We ran r2SCAN molecular dynamics on one impact of a neutral 50 eV Ar atom on bare Mo(110) (incident along the normal, on a line that passes 0.87 Å from Mo at the top and 0.84 Å from Mo 2.1 Å below the top, slab at 0 K, depths below the host's highest atom, negative above it) (remark: one trajectory, not a mean) and found that its lattice kinetic energy of the slab at time 24.2 fs is 10.09 eV, its lattice kinetic energy of the slab at time 30.9 fs is 18.27 eV, its lattice kinetic energy of the slab at time 55.4 fs is 28.23 eV, its lattice kinetic energy of the slab at time 66.4 fs is 21.44 eV, its lattice kinetic energy of the slab at time 77 fs is 22.07 eV and its lattice kinetic energy of the slab at time 98 fs is 15.69 eV.
We ran r2SCAN molecular dynamics on one impact of a neutral 35 eV Ar atom on 1L-WSe2 (0° (normal) incidence, 0.51 Å from Se at the surface top and 1.48 Å from W 1.7 Å below the top, 0 K, depth below the topmost host atom, negative for positions above it) (remark: one trajectory, not a mean) and found that its lattice kinetic energy of the slab at time 45.1 fs is 9.65 eV, its lattice kinetic energy of the slab at time 55.9 fs is 14.26 eV, its lattice kinetic energy of the slab at time 66.1 fs is 15.73 eV, its lattice kinetic energy of the slab at time 75.8 fs is 15.19 eV, its lattice kinetic energy of the slab at time 85.5 fs is 14.10 eV and its lattice kinetic energy of the slab at time 126.8 fs is 7.59 eV.